Task: estimate the BLYP result for RuPtP (space group F-43m).
Answer: density of states within about 0.2 eV of the Fermi level 0.411 states/eV per atom, mean Fermi velocity 7.317 10⁵ m/s, shear modulus (Hill average) 58.73 GPa, Young's modulus (Hill average) 159.3 GPa, elastic constant C11 368.3 GPa and elastic constant C12 92.70 GPa

Q: What does PBEsol0 give for TiAuAl (space group F-43m) (on the lattice of HfAuAl)?
A: The calculated band gap is 1.66 eV.